We ran ωB97M-V/C-PCM//B3LYP-D4 on the aqueous cleavage of the Si-O bond of Si(OH)3-OH by HF2⁻ (3 further explicit waters, etchant at 1 mol/L, associative path) (remark: this method missed its lab check) and found that its product-complex free energy at 25 °C, referenced to the free reactants is -4.3 kJ mol⁻¹. We ran ωB97X-D3(BJ) on the gas-phase reaction Hf(CH3O)(MeCp)2(CH3) + Si(NH2)4 → Hf(CH3O)(MeCp)2(NH2) + Si(CH3)(NH2)3 (second reactant: a molecular model of an amino group; surface modeled: silicon nitride) and found that its length of the reacting Hf–C bond in the first reactant is 2.27 angstrom, its Mayer bond order of the reacting Hf-C bond in the first reactant is 1.07, its Hf Hirshfeld charge (first reactant) is 0.56 e, its r(Si-N) for the reacting bond of reactant 2 is 1.72 angstrom, its MBO of the reacting Si–N bond in reactant 2 is 1.18 and its Hirshfeld charge on Si in the second reactant is 0.46 e. When one H2 molecule in low-k organosilicate glass (SiCOH) with a 1:3 CH3:Si ratio (Si30C10O55H30 supercell) (at one cell's lowest site, centred 2.77 Å from the nearest atom of the undisturbed glass, closest contact H to H 2.82 Å) is calculated with rev-vdW-DF2 on r2SCAN+rVV10 geometries (remark: not checked against measurements; the glass is a bond-switching model), the E_sol (vs. free gas, < 0 if bound) is -0.13 eV. We ran r2SCAN on the Si–vacancy pair in Ag (in the lowest form on its migration path) (remark: a rival form or path lies close; the same calculation in PBEsol missed its lab check) and found that its defect relaxation volume is -8.2 Å^3.